1. HfO2 in Pca21, N on O's site next to interstitial H, charge +1, spin 1/2, on the O site with 3 Hf at a mean 2.10 Å, about C1 symmetry, nucleus: O with 3 Hf at 2.08 to 2.18 Å, 1 H at 2.31 Å and 1 N at 2.37 Å, 2.37 Å from the atom with the most spin: r²SCAN on HSE06 geometries (remark: this charge is never the stable one; the electron may be partly the host's own) quadrupole coupling eQVzz/h of ¹⁷O -2.14 MHz, net spin on the atom (in its Voronoi cell) 0.220 electrons
2. α-Al2O3 in R-3c, Hf on Al's site next to Hf on Al's site, charge -1, spin 1/2, about Ci symmetry, nucleus: O with 2 Al at 1.74 to 1.83 Å and 2 Hf at 2.09 to 2.11 Å, 2.09 Å from the atom with the most spin, mean of 2 alike: r²SCAN on HSE06 geometries quadrupole coupling eQVzz/h of ¹⁷O -2.11 MHz, net spin on the atom (in its Voronoi cell) 0.054 electrons